DFT results

InGaZnO4 (amorphous, quench rate = 3 K/ps), O atom (bonded to 1 In and 3 Zn; 3.22 Å from the defect) at interstitial H (charge -1; as H on metal; nearest metals Zn at 1.8 Å, In at 2.0 Å, Zn at 2.1 Å, Ga at 3.1 Å and Ga at 3.4 Å) by DFT-r2SCAN (remark: not checked against measurements; a learned potential made the glass; usually not the lowest form at this charge; includes a lasting rearrangement of the glass; without the cell's charged background, about 0.2 eV higher per unit of positive charge; with the core hole its sign may differ) => O 1s binding energy shift without final-state effects, relative to the O average in the defect-free film 0.34 eV, ΔE_B(O 1s, initial state) with respect to the same site in the defect-free cell -0.03 eV